Calculated properties

With RPBE//r²SCAN+rVV10, we obtain for the reaction HF(g) → F(surface) + 1/2 H2(g) on initially unpassivated 4H-SiC(11$\bar{2}$0) with 22.4 nm⁻² adsorbed F (1.07 nm² surface cell) (remark: r2SCAN+rVV10 missed its lab check on metals; a rebuilt layer, which a real surface needn't reach) a mean energy of reaction for building up this coverage from zero of -0.99 eV.
With ωB97M-V//ωB97X-D3(BJ), we obtain for the gas-phase silylation Zr(N(CH3)2)4 + Si2H6 → Zr(N(CH3)2)3(SiH3) + SiH3N(CH3)2 (remark: not checked against measurements) a ΔH$_{rxn}$ at 298 K of 28.0 kJ/mol, a reaction free energy ΔG at 100 °C and 1 bar of 23.9 kJ/mol, a reaction free energy ΔG at 200 °C and 1 bar of 22.2 kJ/mol, a reaction free energy ΔG at 300 °C and 1 bar of 20.5 kJ/mol and a reaction free energy ΔG at 400 °C and 1 bar of 18.7 kJ/mol.
With HSE06, we obtain for a Si vacancy with added H near the interface of pseudomorphic Si0.75Ge0.25 on Si(001) (3.4 Å from interface 1 on the Si$_{0.75}$Ge$_{0.25}$ side) (remark: one site in one model; a nearby site is lower; a lower state of another sort isn't counted; not checked against measurements) an E$_b$(H) at constant q = 0 (vs. free H atom, E$_b$ > 0 means bound) of 2.93 eV, an E$_b$(H) at constant q = -1 (vs. free H atom, E$_b$ > 0 means bound) of 3.17 eV and an energy gain upon attaching an isolated hydrogen atom with the electron chemical potential at the VBM of Si$_{0.75}$Ge$_{0.25}$ of 2.93 eV.
With RPBE//rev-vdW-DF2, we obtain for the reaction SiH2Cl2* → SiH2Cl* + Cl* on Si-terminated PtSi(011) (axes b < a < c) precovered with 3.8 CH3 per nm² (surface cell area 1.58 nm²) an E$_a$ of the reverse step, with the products adsorbed apart as the reference of 1.99 eV, an energy of the activated complex relative to the reactant in the gas phase of 0.98 eV and a transition-state energy relative to that on the clean surface, both referenced to the gas phase of 0.10 eV.
With rev-vdW-DF2, we obtain for solid In(C7H13N2)(Me)2 (C7H13N2 has SMILES CN=C(C)C=C(C)[N-]C) (molecular crystal, space group P21212, hypothetical packing copied from the Al analogue) (remark: this method missed its lab check on differences between like compounds; melting and decomposition are ignored; this method overstates metal-organics' vapor pressures, on average over tenfold; the real compound may be bridged, and far less volatile; a very soft mode may overstate the entropy and pressure; this functional's sublimation energies depend on the pseudopotentials) a log10 of the vapor pressure in Pa at 25 °C of -0.1.
Calculations on a complex of a substitutional Si dopant and interstitial H in carbon (Fd$\bar{3}$m) (net spin moment: 0 μB for charge +1, 1 μB for charge 0, metastable defect configuration for charge +1) with r²SCAN (remark: the pair isn't bound at some charges; such energies were too low in their lab check) yield a vertical PL energy, conduction band electron captured by the defect at q = +1 of 1.01 eV, a vertical photoionization energy for electron emission from charge state 0 of 3.57 eV, a vertical PL energy, valence band hole captured by the defect at q = 0 of 0.79 eV and a vertical optical ionization energy, hole to the valence band, initial charge state +1 of 3.35 eV.
Calculations on loss of one I atom from adsorbed SiH$_3$I to the surface, forming SiH$_3$* and I*, on Si-terminated Mo$_5$Si$_3$(110) with optB88-vdW//rev-vdW-DF2 (remark: the same calculation in rev-vdW-DF2 missed its lab check; it probably has a faster way to split; only an estimate, as no saddle converged) yield an activation energy from the adsorbed reactant of 0.33 eV and an energy of the activated complex relative to the reactant in the gas phase of -0.97 eV.
Calculations on a complex of a substitutional In dopant and interstitial F in germanium-I (minimum-energy configuration at every charge state) with HSE06 (remark: the pair may not be bound) yield a Fermi level above E$_V$ at which the stable charge state changes between 0 and -2, for a hydrostatic volume change of -1.5% of 0.566 eV, a Fermi level above E$_V$ at which the stable charge state changes between 0 and -2, for a hydrostatic volume change of +1.5% of 0.612 eV, a thermodynamic transition level 0/-2 above the valence band edge for -2% biaxial strain on (001), in the most stable defect orientation of 0.456 eV and a (0/-2) charge transition level above the VBM at -1% strain under uniaxial stress along [110], most favorable defect orientation of 0.520 eV.
With PBEsol, we obtain for Ti$_{30}$Si$_{45}$C$_{25}$ with an amorphous structure (from a melt-quench simulation) (remark: some light atoms bonded to each other; not fully relaxed; a learned potential made the glass) a DOS at the Fermi level of 0.44 states/(eV atom).
Calculations on a complex of an In atom occupying a Hf lattice site and a Sc atom occupying a Hf lattice site in m-hafnium oxide (charge -1, spin 1/2, about C1 symmetry, nucleus: Sc with 7 O at 2.09 to 2.26 Å, part of the defect, 2.1 Å from the atom with the most spin) with HSE06 (remark: a lower, rearranged state exists) yield a Voronoi atomic spin population ρ of -0.014 electrons, an atomic s spin population ρ$_s$ (PAW sphere) of -0.002 electrons, a spin-up minus spin-down p occupation in the atom's PAW sphere of -0.003 electrons and an atomic d spin population ρ$_d$ (PAW sphere) of -0.014 electrons.
With binary-encounter-Bethe (BEB) theory on G0W0 levels//ωB97X-D3(BJ), we obtain for gaseous CrO3 (name: chromium trioxide) (remark: not checked against measurements) an electron-impact total ionization cross section (TICS) at 12 eV of 0.00247 Å², an electron-impact total ionization cross section (TICS) at 15 eV of 0.504 Å², an electron-impact total ionization cross section (TICS) at 20 eV of 2.05 Å², an electron-impact total ionization cross section (TICS) at 30 eV of 4.32 Å², an electron-impact total ionization cross section (TICS) at 50 eV of 6.65 Å² and an electron-impact total ionization cross section (TICS) at 70 eV of 7.51 Å².
Calculations on interstitial In in amorphous LaAlO$_3$ (charge state +2, averaged over the lowest-energy site in each cell) with r²SCAN (remark: this method missed its lab check; a learned potential made the glass) yield a shortest In–X distance (X = any atom) of 2.09 angstrom.
With PBEsol, we obtain for a SrTiO$_3$-based perovskite alloy with 1 Bi on the Sr sublattice and 1 Sc on the Ti sublattice per 8 formula units (single quasirandom atomic arrangement, relaxed to σ$_{ij}$ = 0) (remark: not checked against measurements) a ΔE vs. 0.875 SrTiO$_3$ (perovskite) + 0.125 BiScO$_3$ (perovskite) of 50.5 meV per formula unit.
With r²SCAN, we obtain for a complex of a Cl atom occupying a S lattice site and interstitial H in zinc-blende ZnS (F$\bar{4}$3m) (charge 0, C2v symmetry, local vibrational mode: the 3rd highest of 4, a bend or wag of H across its bonds to Zn and Zn) a harmonic frequency shift on replacing the defect's hydrogen with deuterium of -192.5 cm⁻¹ and a harmonic isotopic frequency ratio ω_H/ω$_D$ (D substituted for the H atom of the defect) of 1.376.
With PBEsol on r²SCAN geometries, we obtain for interstitial Rh in trinickel silicide (Pm$\bar{3}$m) (remark: not checked against measurements; it pushes an atom of Ni off its site) a solution energy of Rh relative to bulk Rh of 3.76 eV.
Calculations on adsorbed CH$_3$CH$_2$CH$_2$CH$_3$ on Al-terminated Ni$_2$Al$_3$(10$\bar{1}$1) with optB88-vdW//rev-vdW-DF2 (remark: the same calculation in rev-vdW-DF2 missed its lab check on binding energies) yield a Gibbs free energy change on adsorption (harmonic) at 200 °C and 10 Pa of 0.61 eV, a Gibbs free energy change on adsorption (harmonic) at 300 °C and 10 Pa of 0.83 eV and a Gibbs free energy change on adsorption (harmonic) at 400 °C and 10 Pa of 1.04 eV.